| Crystal | Symmetry | System | Method | Remark | Result |
|---|---|---|---|---|---|
| amorphous In-Ga oxide (In:Ga = 3:1) | - | In atom (bonded to 6 O; 2.56 Å from the defect) at interstitial H (charge +1; as a hydroxyl; nearest metals In at 2.6 Å, In at 2.7 Å, In at 2.8 Å, Ga at 2.9 Å and In at 3.5 Å) | HSE06 on r²SCAN geometries | such values missed their lab check, which had only other elements; a learned potential made the glass | nuclear quadrupole interaction constant C_Q(¹¹⁵In) 178 MHz |
| β-Si3N4 | P63/m | B on Si's site next to Hf on Si's site, charge -1, C1 but nearly Cs symmetry, local vibrational mode: the 2nd highest of 3, in a phonon gap | DFT-r2SCAN | - | fraction of the mode's kinetic energy localized on the defect's B atom 0.21; mode kinetic energy fraction on N at 1.58 Å from the defect B atom (higher value of 2 such neighbors) 0.12; fraction of the mode's kinetic energy on one N atom 1.51 Å from the defect B atom 0.09; fraction of the mode's kinetic energy on a nearby N atom (larger contribution of 2 such atoms) 0.09; fraction of the mode's kinetic energy on a nearby N atom (smaller contribution of 2 such atoms) 0.09; KE(N)/KE(mode) for N at 1.58 Å from defect B (lower ratio of 2 such atoms) 0.04 |
| elementary step SiFN(CH3)2* → SiN(CH3)2* + F* at the Co/Si-terminated (100) surface of CoSi | - | - | r²SCAN+rVV10//rev-vdW-DF2 | the same calculation in rev-vdW-DF2 missed its lab check; the slab's lower magnetic state isn't used | ETS − EIS, with the adsorbed reactant as initial state 0.85 eV |
| amorphous HfO2 with 6.7×10¹⁴ OH/cm² | - | reaction O-H* + O-Hf(NEtMe)3* → (O)2Hf(NEtMe)2* + HNEtMe (later ligand exchange; following O-H* + Hf(NEtMe)4 → O-Hf(NEtMe)3* + HNEtMe; the grafted Hf is bonded to two O and one OH of the surface), surface cell area 1.19 nm² | rev-vdW-DF2//r²SCAN+rVV10 | r2SCAN+rVV10 missed its lab check on barriers; one patch of a glass that a learned potential made | Ea (relative to the path's starting point) 0.18 eV; reverse barrier from the adsorbed products 0.42 eV |
| hydroxylated wurtzite ZnO(0001) surface with 5.6 OH per nm² in bridge sites | - | surface Zn atom (bonded to 3 O, and to Cl of the adsorbate; 1.1 Å below the adsorbate-free surface's top heavy atom; one of 2 alike) beside the adsorbed product of the step O-H* + ZrCl4 → O-ZrCl3* + HCl, coverage 0.92 × 10¹⁴ cm⁻² | r²SCAN ΔSCF on r²SCAN+rVV10 geometries | its lab check passed, but had no case like this; the slab has an unscreened polarization field; the slab's own field lowers the top's lines by roughly 0.2 eV against the substrate's; the product may have lower forms | Zn 2p3/2 core-level shift with respect to the substrate line 0.48 eV; initial-state contribution to the Zn 2p3/2 core-level shift relative to the substrate peak 0.25 eV |
| amorphous multicomponent oxide with In, Ga and Zn cations in a mole ratio of 1:4:1 | - | O atom (bonded to 1 In and 2 Ga; 3.91 Å from the defect) at interstitial H (charge -1; as a hydroxyl; nearest metals Ga at 2.4 Å, Zn at 2.6 Å, In at 2.8 Å, In at 2.9 Å and Ga at 3.2 Å) | HSE06 on r²SCAN geometries | such values missed their lab check; a learned potential made the glass; metals trap two of the electrons, and in HSE06 such forms are almost never as stable as charge +1; the sign means little, as η is near 1 | ¹⁷O quadrupolar coupling constant C_Q 3.87 MHz |
| cleavage of the V–O bond by HF in water for the VO(OH)2-OVO(OH)2 cluster model of V2O5 | - | explicit solvation by 3 further H2O, 1 mol dm⁻³ etchant, mechanism in which the metal first coordinates the new ligand | PBE0-D3(BJ)/SMD//B3LYP-D4 | this method missed its lab check; the change with temperature is unreliable; the metal has fewer neighbors than in many solids, so may react far more easily than its film; the metal may hold too few waters; ωB97M-V's barriers on metals are below measured ones; forms with a further bridge, which can be much lower, were left out | common logarithm of the transition-state theory (TST) rate per bond per second in 1 molar etchant at 80 °C 3.0 |
| a-InGaZnO4 at a low density of 4.75 g/cm³ | - | H atom (neighbours In at 1.83 Å (which has 4 O), In at 2.16 Å (4 O), In at 2.21 Å (5 O); nearest O at 2.55 and 2.81 Å) at an O vacancy holding one H (charge +1; as H on metal; the missing O was bonded to 3 In; nearest metals In at 1.9 Å, In at 2.1 Å, In at 2.1 Å, Zn at 3.2 Å and Zn at 3.4 Å) | DFT-r2SCAN | such values missed their lab check, which had only other elements; a learned potential made the glass | NQCC C_Q for ²H 0.046 MHz; electric field gradient asymmetry parameter 0.65 |